Simulation summary

CH$_3$CH* + O* → CH$_2$CH* + OH* step on the (321) surface of Mo by rev-vdW-DF2 (remark: this method missed its lab check) -> ΔE‡ from the separately adsorbed reactants 1.03 eV
reaction Ru(acac)* + O* → Ru(CH3C(O)CHC(CH2)O)* + OH* on Ru(10-15), acac: acetylacetonate by r2SCAN+rVV10//rev-vdW-DF2 (remark: the same calculation in rev-vdW-DF2 missed its lab check) -> ΔE‡ from the separately adsorbed reactants 1.42 eV
reaction Rh(cod)(Cp)* + O* → Rh(cyclo[CH2CH2CHCHCH2CHCHCH])(Cp)* + OH* on Rh(111), cod: 1,5-cyclooctadiene by r2SCAN+rVV10//rev-vdW-DF2 (remark: the same calculation in rev-vdW-DF2 missed its lab check; DFT didn't follow the whole path; the slab's lower magnetic state isn't used) -> ΔE‡ from the separately adsorbed reactants 1.43 eV